- cubic Y2O3 in #206, defect pair of the H interstitial and the H interstitial, charge -1, spin 1/2, about C3 symmetry, nucleus: Y with 6 O at 2.26 to 2.32 Å and 1 H at 2.46 Å, 2.46 Å from the atom with the most spin, mean of 3 alike: r2SCAN on HSE06 geometries (remark: this charge is never the stable one; the isotropic part lacks core polarization) isotropic ⁸⁹Y hyperfine coupling a 7.75 MHz, axial ⁸⁹Y hyperfine coupling b (A∥ = a + 2b) -0.14 MHz